Computed values

According to DFT-PBEsol, a Ru_Co center in Fe6CoPt in Pmmm, orthorhombic (1 of 4 replaced) has a density of states within about 0.4 eV of the Fermi level of 0.846 states/eV per atom, a spin polarisation near the Fermi level of -27.64 %, a net spin moment of the cell of 71.44 μB and a largest spin moment on one atom of 2.791 μB.
At the DFT-PBEsol level, a Tl_In center in Sr3InCrO6 in R-3c, rhombohedral (1 of 4 replaced) (remark: not the ground state) shows a calculated widest gap near the Fermi level of 0.330 eV and a calculated gap between filled and empty levels of 0.330 eV.
According to DFT-r2SCAN, Zr3NbTe8 in R-3m, rhombohedral has a density of states within about 0.4 eV of the Fermi level of 0.416 states/eV per atom.
According to r2SCAN+SOC, the (110) surface of MgCdSSe in P4/mmm, tetragonal (16.3 Å thick) has an electron affinity of 4.66 eV.
According to r2SCAN+D3(BJ), a neutral V_O center (next to 2 Ta) in K3TiTa2O9 in P-3m1, trigonal (30-atom host supercell) has a density of states within about 0.4 eV of the Fermi level of 0.000 states/eV per atom.
According to DFT-r2SCAN, a Cs_Rb center in Rb2NiBr5 in I4mm, tetragonal (1 of 8 replaced) has a lattice constant a of 7.547 Å, a lattice constant c of 9.787 Å, a mean distance from the doped site to its 10 nearest neighbours of 3.725 Å and a change in volume per atom of 1.241 %.
According to r2SCAN0, a Fe_Cu center in wurtzite-stannite copper zinc silicon selenide (1 of 8 replaced) (remark: doubtful) has a calculated widest gap near the Fermi level of 1.919 eV. In the lab, undoped Cu2ZnSiSe4 (wurtz-stannite, Pmn21) shows a band gap of 2.2 eV (indirect, E parallel to c, extrapolated to 0 K).
At the DFT-HSE06 level, a neutral In vacancy (site 2 of 7) in In7P2Sb5 in P1 (28-atom cell, from the pure elements) (remark: doubtful: it includes the strain energy of another functional's geometry) shows a formation energy of 3.48 eV.
According to GW (G₀W₀@r2SCAN), Ga2SSeTe in Cm, monoclinic has a calculated smallest direct gap of 1.888 eV.
According to DFT-PBEsol, a film with its surfaces parallel to the (110) planes of W6Ag (roughly 8 Å in thickness, corresponding to a {521} face of the cubic parent) has a calculated band gap of 0.00 eV.
At the DFT-PBEsol level, the (110) surface of ScNi in Pm-3m, cubic (17.7 Å thick) shows a density of states within about 0.2 eV of the Fermi level of 0.680 states/eV per atom.
At the rVV10 level, a 2D sheet of HfZrS2Se2 in Pm, monoclinic (layer count 1) shows a calculated smallest direct gap of 0.750 eV.